DFT results

Crystal & System & Method & Remark & Result \\
\hline
clean (100) face of silicon with p(2×2)-ordered buckled dimers & band of the Si-Cl stretch of Cl bonded to Si (one mode per cell) at the reacting site after the step SiMe3Cl → SiMe3* + Cl*, 1.2 nm² cell & PBEsol & the product may have lower forms & mean internuclear distance r of the bonds taking part in the stretch 2.097 Å \\
hydroxylated (101) face of α-cristobalite SiO2 with 4.9 OH nm⁻² present as single silanols & band of the Si-O stretch of OH bonded to Si (mixed with the bend of OH bonded to Si; motion of the slab's own bonds; 9 modes per cell) at the reacting site before the step O-H* + Hf(OiPr)4 → O-Hf(OiPr)3* + iPrOH, 1.6 nm² cell & r²SCAN+rVV10 & - & mean internuclear distance r of the bonds taking part in the stretch 1.630 Å; Cartesian harmonic force constant k coupling the two atoms along their bond 26.3 eV/Å²; relative contribution of the named vibration to the band 54 % \\
amorphous InGaZnO4 with a surface OH density of 6.9 nm⁻² & band of the Mo-O stretch of O bonded to Mo (one mode per cell) at the reacting site after the step O-MoO2Cl* + H2O → O-MoO2(OH)* + HCl (earlier: MoO2Cl2 binds at O-H and loses Cl as HCl), 1.2 nm² cell & PBEsol & one small patch, and a learned potential made the glass; the product may have lower forms & mean internuclear distance r of the bonds taking part in the stretch 1.712 Å \\
bare ruthenium (0001) substrate & band of the W-C stretch of C bonded to O, two Ru and W (mixed with the W-C stretch of C bonded to O and W; one mode per cell) at the reacting site after the step W(CO)5* → W(CO)4* + CO* (earlier: W(CO)6 dissociates at its bond to CO), 1.0 nm² cell & rev-vdW-DF2 & the product may have lower forms & mean internuclear distance r of the bonds taking part in the stretch 2.060 Å \\
β-Si3N4(0001) with 6.0 NH2 and 6.0 NH per nm² & band of the Hf-N stretch of N bonded to two C and Hf (mixed with the skeletal bend at N bonded to two C and Hf; one mode per cell) at the reacting site after the step N-Hf(NH2)(NMe2)2* + NH3 → N-Hf(NH2)2(NMe2)* + HNMe2 (earlier: Hf(NMe2)4 binds at N-H and loses NMe2 as HNMe2, then NH3 replaces the grafted group's NMe2 with NH2, releasing HNMe2), 1.5 nm² cell & PBEsol & another conformer than in r2SCAN+rVV10; the product may have lower forms & mean internuclear distance r of the bonds taking part in the stretch 2.052 Å \\
AlN(10-10) surface with each top-layer Al capped by one NH2 and each top-layer N by one H & band of the Al-N stretch of NH2 bonded to Al and Hf (one mode per cell) at the reacting site before the step N-H* + N-Hf(NH2)3* → (N)2Hf(NH2)2* + NH3 (earlier: HfCl4 binds at N-H and loses Cl as HCl, then NH3 replaces the grafted group's Cl with NH2, releasing HCl (three times)), 0.9 nm² cell & PBEsol & another conformer than in r2SCAN+rVV10 & mean internuclear distance r of the bonds taking part in the stretch 1.882 Å \\
bare cobalt (0001) substrate & band of the C-C stretch of CH bonded to two C (the 2nd highest in wavenumber of 4 such; one mode per cell) at the reacting site after the step aniline → NHPh* + H* (aniline dissociates at a bond to H), 0.8 nm² cell & r²SCAN+rVV10 & the product may have lower forms & mean internuclear distance r of the bonds taking part in the stretch 1.436 Å; Cartesian harmonic force constant k coupling the two atoms along their bond 25.1 eV/Å²; relative contribution of the named vibration to the band 69 % \\
hydroxylated m-HfO2(-111) with 2.3 terminal and 2.3 bridging OH groups per nm² & band of the antisymmetric Hf-O stretch of O bonded to three Hf and Mo (mixed with the symmetric Mo-F stretch of F bonded to Hf and Mo; the 2nd highest in wavenumber of 3 such; one mode per cell) at the reacting site after the step O-MoF5* + H2O → O-MoF4(OH)* + HF (earlier: MoF6 binds at O-H and loses F as HF), 1.3 nm² cell & PBEsol & other bonds also changed, which the equation doesn't show; the product may have lower forms & mean internuclear distance r of the bonds taking part in the stretch 2.260 Å \\
hydroxylated α-Al2O3(0001) surface with 15.3 bridging OH groups per nm² & band of the O-H stretch of weakly hydrogen-bonded OH bonded to two Al (one mode per cell) at the reacting site after the step O-H* + Hf(MeCp)2Me(OMe) → O-Hf(MeCp)2(OMe)* + CH4, 1.4 nm² cell & r²SCAN+rVV10 & the product may have lower forms & mean internuclear distance r of the bonds taking part in the stretch 0.961 Å; Cartesian harmonic force constant k coupling the two atoms along their bond 48.8 eV/Å²; H···C hydrogen bond distance 2.52 Å \\
bare iridium (111) substrate & band of the C-H stretch of CH bonded to two C and Ir (the lower in wavenumber of 2 such; one mode per cell) at the reacting site after the step RuCp2 → Ru(C5H5)* + C5H5*, 1.0 nm² cell & rev-vdW-DF2 & the product may have lower forms & mean internuclear distance r of the bonds taking part in the stretch 1.099 Å \\